First-principles data

Crystal	Space group	System	Theory	Remark	Result
LuY	Pm$\bar{3}$m, no. 221	-	LDA (VWN)	doubtful: it includes the strain energy of another functional's geometry	energy difference ΔE with respect to the P$\bar{6}$m2 phase 126.1 meV atom⁻¹
WMoO6	P4/n	-2.25% uniaxial strain along [100]	vdW-DF-cx	-	volume 13.2 Å³ per atom
Cs$_{2}$TlNiF$_{6}$	Fm$\bar{3}$m, no. 225	-	PET-OMat-S (machine-learned potential)	-	bulk modulus B 48 GPa
Al$_{4}$HfZrC$_{5}$	R3m, no. 160	ε$_{biax}$ = +1.2% in the (0001) plane	PET-OMat-S (machine-learned potential)	-	volume 12.2 Å³ per atom
ordered Hf$_{0.5}$Ti$_{0.5}$O$_{2}$	P$\bar{4}$2$_{1}$m, no. 113	ε$_{biax}$ = -1.2% in the (001) plane	DFT (PBEsol)	-	E$_{strain}$ 3.824 meV atom⁻¹; avg. in-plane stress (+ = tension) -4.555 GPa
K2NiF4-type K$_{2}$MgF$_{4}$	-	-	GW (G₀W₀@PBE)	-	calculated band gap 10.49 eV
InBTeF$_{4}$	F$\bar{4}$3m, no. 216	-	DFT (PBE)	-	E$_{form}$ -1.93 eV atom⁻¹
germanium monoselenide	-	freestanding sheet	DFT (PBE)	-	CBM depth below vacuum 3.39 eV